Au₂Ca₃Zn₄ (No. 12) by r2SCAN meta-GGA => interband ε2 (0.5 eV) 67, interband ε2 (0.75 eV) 25, interband ε2 (1 eV) 12, interband ε2 (1.25 eV) 15, interband ε2 (1.5 eV) 17, interband ε2 (2 eV) 8.1
PtCOCl2 (P42/m) by r2SCAN+rVV10 => electron mass (in the ab plane) 9.7 m_e, electron mass (along c) 5.8 m_e
AgBr₂ILi₂ (No. 36) by r2SCAN+rVV10 => volume 27.9 Å³/atom
Ga₂MoO₆Sc (No. 15) by r2SCAN+U => largest spin moment within a sphere 1.78 μB
Ca₂H₆Ni (No. 225) by HSE06 hybrid DFT => calculated band gap 1.21 eV
B₂Ru₅ZnZr₂ (No. 127) by r2SCAN meta-GGA => mean Bader charge (Zr) 1.70 e, mean Bader charge (Ru) -0.56 e, mean Bader charge (Zn) 0.12 e, mean Bader charge (B) -0.36 e
Ge₃Pt₄ScSr₂ (No. 115) by r2SCAN meta-GGA => electrons per atom (filled shells, Ge 4p) 3.1, band centre from the Fermi level (filled shells, Ge 4p) -3.57 eV
Ge₄Hf₂Mn₃ (No. 69) by r2SCAN meta-GGA => magnetic moment 0.65 μB/atom